1. perfect crystal of bcc Mo, pulled normal to (112) at 0 K with the lateral lattice held and no shear, in its smallest cell, which allows no slip: r²SCAN mean lateral stress (at the highest normal stress, tension positive) 31.4 GPa